Computed values

Sn2Au2Ca (C2/m, monoclinic) | PET-MAD-S 1.6 (machine-learned potential) | Debye temperature from elastic constants: 156.1 K